Simulation summary

Ca<sub>2</sub>Sn<sub>3</sub>O<sub>8</sub> [C2/m], (100) facet
functional: r²SCAN
VBM depth below vacuum: 4.43 eV

KV<sub>3</sub>Si<sub>2</sub>O<sub>9</sub> [P6<sub>3</sub>/mmc]
functional: r²SCAN+U
mass density: 3.43 g/cm³
energy relative to the most stable decomposition products: -17 meV atom⁻¹

Co5Ir3 [C2/c], neutral Ir vacancy
functional: r²SCAN
net magnetic moment of the vacancy supercell relative to the pristine supercell: 1.36 μB

Ba<sub>2</sub>LaBiO<sub>6</sub> [C2/m], neutral v<sub>O</sub>, O-rich
functional: r²SCAN
formation energy E<sub>f</sub>: 2.93 eV

ZnInGeAs<sub>3</sub> [Cm], (112) facet
functional: r²SCAN+rVV10
surface energy γ: 0.78 J m-2

ScInTe<sub>3</sub> [Cmc2<sub>1</sub>]
functional: r²SCAN+rVV10
mass density: 5.43 g/cm³
energy relative to the most stable decomposition products: 17 meV atom⁻¹
cohesive energy per atom: 3.76 eV per atom

double perovskite La<sub>2</sub>FeCrO<sub>6</sub> [P2<sub>1</sub>/c]
functional: HSE06 (on a learned potential's structures, which DFT didn't relax again where its forces were small, with any size correction from that potential's own relaxations, and in HSE06's lattice)
lowest barrier to long-range interstitial Cu migration with the HSE06 hybrid functional: 0.737 eV

Pb<sub>3</sub>(AsO<sub>4</sub>)<sub>2</sub> [P2<sub>1</sub>/c]
functional: r²SCAN
formation energy: -1.44 eV per atom
measured: formation enthalpy -1780.2 kJ/mol, or -1.4193 eV/atom (298 K)

Ca<sub>2</sub>Ni<sub>3</sub>Rh [R-3m]
functional: GGA-PBEsol
formation energy: -0.26 eV per atom

1T-TaTe2 [P-3m1]
functional: r²SCAN+D4
remark: with spin-orbit coupling
energy relative to the most stable decomposition products: 41 meV atom⁻¹

BaYFeO<sub>4</sub> [Pnma]
functional: r²SCAN+U
net magnetic moment μ: 0.00 Bohr magnetons per atom

TaAl<sub>2</sub> [I4<sub>1</sub>/amd]
functional: r²SCAN
mass density: 8.16 g/cm³
energy relative to the most stable decomposition products: 87 meV atom⁻¹
cohesive energy per atom: 5.32 eV per atom
density of states at the Fermi energy: 0.31 per eV per atom

AuRuTe<sub>4</sub> [P2/m], no spin
functional: r²SCAN
mass density: 8.24 g/cm³
cohesive energy per atom: 3.32 eV per atom
density of states at the Fermi energy: 0.403 per eV per atom

Na<sub>2</sub>CdSnS<sub>4</sub> [I-42m], (001) facet
functional: r²SCAN+rVV10
remark: may be polar
surface energy γ: 1.16 J m-2

ScIr<sub>2</sub>O<sub>6</sub> [P2<sub>1</sub>/m]
functional: r²SCAN
V/N: 11.2 Å³ per atom

Pd<sub>5</sub>Si [C2/m], ion: H, by: interstitial, directions: 1
functional: r²SCAN (on a learned potential's structures, which DFT didn't relax again where its forces were small, with any size correction from that potential's own relaxations)
interstitial H migration barrier along the lowest-energy path: 0.08 eV